DFT results

[r2SCAN+rVV10] Sc2NiSi [Amm2, #38]: modulus of rigidity = 53 GPa, Young's modulus (Y) = 135 GPa
[r2SCAN+U] NaCaMnO4 [Pnma, #62]: modulus of rigidity = 33 GPa, Young's modulus (Y) = 86 GPa
[r2SCAN] Ti5Fe3 [P4/mmm, #123]: modulus of rigidity = 83 GPa, Young's modulus (Y) = 212 GPa
[r2SCAN] NaLuS2 [R-3m, #166]: modulus of rigidity = 37 GPa, Young's modulus (Y) = 89 GPa
[r2SCAN] W2BeB [Amm2, #38]: modulus of rigidity = 219 GPa, Young's modulus (Y) = 533 GPa
[r2SCAN+rVV10] Sc8TiN6 [R-3, #148]: modulus of rigidity = 80 GPa, Young's modulus (Y) = 201 GPa
[r2SCAN] Zr5Al3 [I4/mcm, #140]: modulus of rigidity = 58 GPa, Young's modulus (Y) = 147 GPa
[r2SCAN+rVV10] ordered BeTe0.6Se0.4 [I-4m2, #119]: modulus of rigidity = 47 GPa, Young's modulus (Y) = 115 GPa
[r2SCAN+U] Mg3Co3(AsO4)4 [P21/c, #14]: modulus of rigidity = 40 GPa, Young's modulus (Y) = 100 GPa
[r2SCAN] Sm2GaTe [Cmcm, #63]: modulus of rigidity = 39 GPa, Young's modulus (Y) = 98 GPa
[r2SCAN] TcIr2 [Cmcm]: modulus of rigidity = 199 GPa, Young's modulus (Y) = 506 GPa
[PBEsol] Ta11Ir4 [P42/mnm, #136]: modulus of rigidity = 115 GPa, Young's modulus (Y) = 302 GPa